First-principles data

Calculations on K2Cd6Te7 (space group P42nm) with r²SCAN+rVV10 yield a low-frequency dielectric constant of 10.5.
Calculations on BeFeSiO4 (space group R-3) with r²SCAN+U, quasi-harmonic to first order yield a directionally averaged coefficient of linear thermal expansion α_L at 300 K from r2SCAN+U of 2.9 ppm/°C, a r2SCAN+U mean CLTE, 300 K to 1000 K of 4.9 ppm/°C, a mean Grüneisen coefficient at 300 K using Hubbard-corrected r2SCAN of 0.43 and a r2SCAN+U thermal pressure coefficient at 300 K of 1.07 MPa/K.
With r²SCAN+rVV10, we obtain for stannite-type copper cadmium tin sulfide a calculated energy gap of 0.28 eV. When Cu2CdSnS4 (I-42m) is measured, the band gap is 1.4 eV (tetragonal).
With r²SCAN+rVV10, we obtain for the (0001) face of KSiAs (space group P63mc) a γ_surf of 0.58 J/m^2.